When the reaction MoCl5 → MoCl4* + Cl* at a full inhibitor layer of butyl(dimethylamino)dimethylsilane (bound by SiMe2(nBu)(NMe2) → SiC8H20N* + ½ H2; 2.0 per nm²), less one molecule per cell, on bare W(110) (1.48 nm² cell) is calculated with rev-vdW-DF2//r2SCAN+rVV10 (remark: not checked against measurements; from a constrained structure, not a true saddle), the energy of the transition state with respect to the separated reactants is -5.83 eV and the ETS(inhibited) − ETS(uninhibited), each at its best site is 0.31 eV. When the reaction [C4H10O3P]* + Ru(tmm)(CO)3 → [C4H10O3P]Ru(tmm)(CO)2* + CO (Ru(tmm)(CO)3 = tricarbonyl(trimethylenemethane)ruthenium) at a full inhibitor layer of butylphosphonic acid (bound by BuPO3H2 + OH* → PC4H10O3* + H2O; 3.4 per nm²) on amorphous SiO2 with 4.1 OH per nm² (1.45 nm² cell) is calculated with HSE06-D3(BJ)//r2SCAN+rVV10 (remark: not checked against measurements; an unconfirmed saddle; one patch of a glass that a learned potential made; the slab has a lower form), the energy of the transition state with respect to the separated reactants is 1.20 eV and the activation barrier from the adsorbed state is 1.96 eV. We ran rev-vdW-DF2//r2SCAN+rVV10 on the reaction Hf(OiPr)4 → C12H27HfO4* + H* (by C-H scission; Hf(OiPr)4 = tetraisopropoxohafnium) at a full inhibitor layer of aniline (bound by aniline → C6H6N* + ½ H2; 5.4 per nm²), less one molecule per cell, on bare Cu(111) surface (1.48 nm² supercell) (remark: not checked against measurements) and found that its energy of the transition state with respect to the separated reactants is 1.20 eV, its activation barrier from the adsorbed state is 1.99 eV, its ETS(inhibited) − ETS(uninhibited), each at its best site is 1.60 eV and its reaction energy with the products still adsorbed, referenced to the separated reactants is 0.80 eV. We ran optB88-vdW//r2SCAN+rVV10 on the reaction Ru(tmm)(CO)3 → Ru(tmm)(CO)2* + CO* (Ru(tmm)(CO)3 = tricarbonyl(trimethylenemethane)ruthenium) at a full inhibitor layer of ethanol (bound by EtOH → C2H5O* + ½ H2; 5.4 per nm²) on bare Co(0001) surface (1.47 nm² supercell) (remark: not checked against measurements; from a constrained structure, not a true saddle; the inhibitors move aside, over an unknown barrier; the top may be a constrained point on the way into the layer) and found that its energy of the transition state with respect to the separated reactants is 1.37 eV and its ETS(inhibited) − ETS(uninhibited), each at its best site is 3.59 eV. We ran rev-vdW-DF2 on r2SCAN+rVV10 geometries on the reaction B-C + HF → B-F + H-C of one molecule with one B-C bond in H-containing amorphous SiBCN (8 at.% H, simulated as Si₂₈B₂₄N₅₄C₈H₁₀) (for one 1.59 Å bond between the attacked B (bound to 2 N, 1 C) and the leaving C (bound to 3 B, 1 Si, at 99°, 116° and 126° to the bond), selected for a low-energy transition state) (remark: barely checked against measurements; the glass is a bond-switching model; this glass's gap and easiest reactions may be those of defects; probably about 0.2 eV too low, to judge by coupled cluster on molecules) and found that its reaction barrier measured from the free molecule and the empty glass is 0.12 eV and its activation energy Ea from the lowest-energy pre-reaction state at the bond is 0.91 eV. We ran optB88-vdW//r2SCAN+rVV10 on the reaction [C2H5S]* + Ru(tmm)(CO)3 → [C2H5S]Ru(tmm)(CO)2* + CO (Ru(tmm)(CO)3 = tricarbonyl(trimethylenemethane)ruthenium) at a full inhibitor layer of ethanethiol (bound by EtSH → C2H5S* + ½ H2; 5.0 per nm²) on pristine TiN(100) (1.78 nm² supercell) (remark: not checked against measurements; an unconfirmed saddle; other bonds change too) and found that its energy of the transition state with respect to the separated reactants is 1.52 eV. When the reaction N-H* + Ru(tmm)(CO)3 → N-Ru(CO)3(tmm·H)* (Ru(tmm)(CO)3 = tricarbonyl(trimethylenemethane)ruthenium) at a full inhibitor layer of dichlorodimethylsilane (bound by SiMe2Cl2 + H* → SiC2H6Cl* + HCl; 2.6 per nm²) on a-Si₃N₄ slab terminated by NH₂ (4.3 nm⁻²) and NH (4.3 nm⁻²) (1.16 nm² supercell) is calculated with r2SCAN+rVV10 (remark: not checked against measurements; from a constrained structure, not a true saddle; its edge-sharing tetrahedra may be unusually reactive; one patch of a glass that a learned potential made; the slab has a lower form), the energy of the transition state with respect to the separated reactants is 2.08 eV, the activation barrier from the adsorbed state is 2.63 eV and the ETS(inhibited) − ETS(uninhibited), each at its best site is 1.71 eV. We ran ωB97M-V//r2SCAN+rVV10 on the reaction O-H* + HfCp(NMe2)3 → O-Hf(C5H5)(NMe2)2* + HNMe2 (HfCp(NMe2)3 = (cyclopentadienyl)tris(dimethylamido)hafnium) at a full inhibitor layer of benzenethiol (bound by PhSH + OH* → C6H5S* + H2O; 4.2 per nm²) on amorphous HfO2 with 6.7 OH per nm² (1.19 nm² cell) (remark: not checked against measurements; a higher saddle may lie on the way; a surface atom is drawn up, over an unknown barrier; an unconfirmed saddle; one patch of a glass that a learned potential made) and found that its energy of the transition state with respect to the separated reactants is 2.08 eV, its activation barrier from the adsorbed state is 3.04 eV and its ETS(inhibited) − ETS(uninhibited), each at its best site is 3.89 eV. We ran ωB97M-V//r2SCAN+rVV10 on the reaction O-H* + SiMe3(NMe2) → O-SiMe3* + HNMe2 (SiMe3(NMe2) = (dimethylamino)trimethylsilane) on hydroxylated m-ZrO₂(1̄11) with 4.5 bridging OH/nm² (1.33 nm² supercell) (remark: r2SCAN+rVV10 missed its lab check on barriers) and found that its energy of the transition state with respect to the separated reactants is -0.35 eV. We ran rev-vdW-DF2//r2SCAN+rVV10 on the reaction O-[C3H9Si]* + MoO2Cl2 → O-MoOCl2(O[C3H9Si])* at a full inhibitor layer of (dimethylamino)trimethylsilane (bound by SiMe3(NMe2) + H* → SiC3H9* + C2H7N; 2.7 per nm²), less one molecule per cell, on amorphous Al₂O₃ with 7.2×10¹⁴ OH/cm² (1.11 nm² supercell) (remark: not checked against measurements; from a constrained structure, not a true saddle; one patch of a glass that a learned potential made; the slab has a lower form) and found that its energy of the transition state with respect to the separated reactants is 0.36 eV and its activation barrier from the adsorbed state is 1.61 eV. We ran r2SCAN+rVV10 on the reaction Ti-O + H2O → Ti-OH + H-O of one molecule with one Ti-O bond in amorphous phase of TiO₂ (on average for 3 bonds taken as representative) (remark: barely checked against measurements; a learned potential made the glass; probably about 0.2 eV too low, to judge by coupled cluster on molecules; the search is unsure in glasses with a metal; at some sites the attacked bond doesn't fully break; at some sites a higher saddle may lie on the way) and found that its reaction barrier measured from the free molecule and the empty glass is 1.10 eV. When the reaction Ge-O + H2O → Ge-OH + H-O of one molecule with one Ge-O bond in amorphous phase of GeO₂ (single typical site: bond length 1.76 Å, Ge under attack with 4 O neighbors, departing O with 2 Ge neighbors and a bond angle of 126°) is calculated with rev-vdW-DF2 on r2SCAN+rVV10 geometries (remark: barely checked against measurements; a learned potential made the glass; probably about 0.2 eV too low, to judge by coupled cluster on molecules; the highest of 2 saddles), the reaction barrier measured from the free molecule and the empty glass is 0.83 eV.